Computed values

We ran DFT-LDA on Si/C co-substituted wurtzite AlN (4.17% of cation sites Si, 4.17% of anion sites C) (stress-free, one quasi-random Al46Si2C2N46 cell, uniform polarization reversal through the layered hexagonal structure) (remark: the same calculation in r2SCAN+rVV10 missed its lab check; real films switch at far lower fields) and found that its intrinsic coercive field from the path's steepest slope (forward) is 28.3 MV/cm and its intrinsic coercive field from the path's steepest slope (backward) is 28.7 MV/cm.
When calcium- and germanium-codoped wurtzite GaN, with 4.17% and 4.17% of cation sites occupied, respectively (stress-free, one quasi-random Ga44Ca2Ge2N48 cell, uniform polarization reversal through the layered hexagonal structure) is calculated with DFT-LDA (remark: the same calculation in r2SCAN+rVV10 missed its lab check; real films switch at far lower fields), the intrinsic coercive field from the path's steepest slope (forward) is 41.5 MV/cm and the intrinsic coercive field from the path's steepest slope (backward) is 41.4 MV/cm.
When HfO2:(Mg,Nb) in the polar Pca2₁ phase, on 3.12% and 6.25% of cation sites respectively (stress-free, one quasi-random Hf29Nb2MgO64 cell, uniform polarization reversal with oxygen crossing the cation planes, through Pbcm) is calculated with DFT (PBEsol) (remark: the same calculation in r2SCAN+rVV10 missed its lab check; real films switch at far lower fields), the intrinsic coercive field from the path's steepest slope (forward) is 17.3 MV/cm and the intrinsic coercive field from the path's steepest slope (backward) is 17.6 MV/cm.
We ran DFT (PBEsol) on ZnO (wurtzite), Be content 8.33% of cation sites ((0001) film at -2% biaxial strain, one quasi-random Zn44Be4O48 cell, uniform polarization reversal through the layered hexagonal structure) (remark: the same calculation in r2SCAN+rVV10 missed its lab check; real films switch at far lower fields) and found that its intrinsic coercive field from the path's steepest slope (forward) is 39.0 MV/cm and its intrinsic coercive field from the path's steepest slope (backward) is 39.5 MV/cm.
We ran DFT (PBEsol) on ZrO2:(La,H) in the polar Pca2₁ phase, 3.12% cation-site La and 1.56% anion-site H (stress-free, one quasi-random Zr31LaO63H cell, uniform polarization reversal with the polar and spacer layers swapping roles) (remark: the same calculation in r2SCAN+rVV10 missed its lab check; real films switch at far lower fields) and found that its intrinsic coercive field from the path's steepest slope (forward) is 10.5 MV/cm and its intrinsic coercive field from the path's steepest slope (backward) is 9.3 MV/cm.
When polar Pca2₁ Hf0.5Zr0.5O2 with anion-site N at 3.12% and charge-compensating O vacancies at 1.56% of the O sites ((111) film at -2% biaxial strain, one quasi-random Hf16Zr16O61N2 cell, uniform polarization reversal with the polar and spacer layers swapping roles) is calculated with r2SCAN meta-GGA (remark: the same calculation in r2SCAN+rVV10 missed its lab check; real films switch at far lower fields), the intrinsic coercive field from the path's steepest slope (forward) is 8.7 MV/cm and the intrinsic coercive field from the path's steepest slope (backward) is 5.7 MV/cm.
We ran r2SCAN meta-GGA on wurtzite GaN with Sr on 12.5% of the cation sites and Sn on 12.5% of the cation sites (stress-free, one quasi-random Ga36Sr6Sn6N48 cell, uniform polarization reversal through the layered hexagonal structure) (remark: the same calculation in r2SCAN+rVV10 missed its lab check; real films switch at far lower fields) and found that its intrinsic coercive field from the path's steepest slope (forward) is 35.7 MV/cm and its intrinsic coercive field from the path's steepest slope (backward) is 33.7 MV/cm.
We ran DFT (PBEsol) on Si/C co-substituted wurtzite Al0.67Sc0.33N (8.33% of cation sites Si, 8.33% of anion sites C) (stress-free, one quasi-random Al28Sc16Si4C4N44 cell, uniform polarization reversal through the layered hexagonal structure) (remark: the same calculation in r2SCAN+rVV10 missed its lab check; real films switch at far lower fields) and found that its intrinsic coercive field from the path's steepest slope (forward) is 11.7 MV/cm and its intrinsic coercive field from the path's steepest slope (backward) is 11.1 MV/cm.
We ran DFT-LDA on Hf0.5Zr0.5O2:(Si,Ce) in the polar Pca2₁ phase, on 3.12% and 3.12% of cation sites respectively (stress-free, one quasi-random Hf15Zr15SiCeO64 cell, uniform polarization reversal with oxygen crossing the cation planes, through Pbcm) (remark: the same calculation in r2SCAN+rVV10 missed its lab check; real films switch at far lower fields) and found that its intrinsic coercive field from the path's steepest slope (forward) is 23.5 MV/cm and its intrinsic coercive field from the path's steepest slope (backward) is 19.4 MV/cm.
We ran r2SCAN meta-GGA on Er-substituted polar orthorhombic ZrO2 with Er on 6.25% of cation sites and 1.56% of the O sites vacant to compensate it ((001) film at +2% biaxial strain, one quasi-random Zr30Er2O63 cell, uniform polarization reversal with the polar and spacer layers swapping roles) (remark: the same calculation in r2SCAN+rVV10 missed its lab check; probably an upper bound; real films switch at far lower fields) and found that its intrinsic coercive field from the path's steepest slope (forward) is 26.5 MV/cm and its intrinsic coercive field from the path's steepest slope (backward) is 24.0 MV/cm.